Task: estimate the r²SCAN on PBEsol geometries result for randomly placed C atoms on N sites in Ta2N (P-3m1) (3.0 per 100 lattice sites, or 9% of the N sites).
Answer: rough proportion of the projected density of states (PDOS) at the Fermi energy due to tantalum 95 %, rough proportion of the projected density of states (PDOS) at the Fermi energy due to nitrogen 5 % and rough proportion of the projected density of states (PDOS) at the Fermi energy due to carbon 0.0 %

Q: What does r²SCAN+rVV10//rev-vdW-DF2 give for Si-terminated Mo5Si3(110) with an adlayer of (CH3)3CN (1.68 nm² cell) (remark: not checked against measurements; the surface itself rearranges; a forced packing, past saturation)?
A: The mean energy of formation per adspecies at a surface density of 4.8 nm⁻², relative to CH4(g), NH3(g) and H2(g) is 3.07 eV.

Q: What does LAK on r²SCAN geometries give for an H atom (neighbours Ga at 1.65 Å (which has 3 O), In at 1.96 Å (3 O); nearest O at 2.78 and 2.80 Å) at an O vacancy holding one H (charge -1; as H on metal; the missing O was bonded to 2 In and 1 Ga; nearest metals Ga at 1.9 Å, In at 2.0 Å, In at 3.1 Å, Zn at 3.1 Å and In at 3.8 Å) in low-density a-InGaZnO4 (ρ = 4.75 g/cm³) (remark: such values missed their lab check, which had only other elements; a learned potential made the glass; it may ionize in a larger cell; metals trap two of the electrons, and in HSE06 such forms are almost never as stable as charge +1)?
A: The ²H NMR quadrupolar coupling parameter C_Q is 0.058 MHz and the quadrupolar asymmetry parameter ηQ is 0.56.

Q: What does PBEsol (partly with r²SCAN force constants) + T-matrix give for As in an interstitial position in C (Fd-3m, no. 227) (charge +1, 2 unpaired electrons) (remark: not checked against measurements; leaves out scattering by the defect's spin or reorientation; from a small supercell, whose images affect the defect strongly)?
A: The phonon frequency at the scattering resonance is 6.2 THz.

Q: What does RPBE//rev-vdW-DF2 give for SiHCl2* dissociation to SiHCl* + Cl* on the CoSi(100) surface exposing both Co and Si?
A: The forward barrier Ea,fwd, referenced to the adsorbed reactant is 0.20 eV.

Task: estimate the r2SCAN result for an O atom (bonded to 2 In and 1 Ga; 2.89 Å from the defect) at an O vacancy holding one H (charge +1; as H on metal; the missing O was bonded to 3 In and 1 Zn; nearest metals In at 2.0 Å, In at 2.2 Å, Zn at 2.2 Å, In at 2.7 Å and In at 3.5 Å) in amorphous In-Ga-Zn oxide (In:Ga:Zn = 5:1:3) (remark: not checked against measurements; a learned potential made the glass; without the cell's charged background, about 0.2 eV higher per unit of positive charge; with the core hole its sign may differ).
Answer: initial-state chemical shift of the O 1s binding energy from its mean in the defect-free film -0.19 eV and initial-state ΔBE(O 1s) vs. the same atom without the defect -0.03 eV

Task: estimate the rev-vdW-DF2 result for CH3CH2CH2CH2* dissociation to CH3CH2CH2CH* + H* on the NiAl(110) surface exposing both Al and Ni.
Answer: C-H bond length in the transition state (breaking bond) 1.81 Å, absolute value of the transition-state imaginary frequency, frozen slab 680 cm^-1, net adsorbate charge at the transition state from Bader analysis -0.92 e and ZPVE correction to the forward barrier height -0.14 eV

Task: estimate the optB88-vdW//rev-vdW-DF2 result for CHCNC(ads) → CHC(ads) + CN(ads) on Ru(10-15) (remark: the same calculation in rev-vdW-DF2 missed its lab check).
Answer: forward barrier Ea,fwd, referenced to the adsorbed reactant 0.57 eV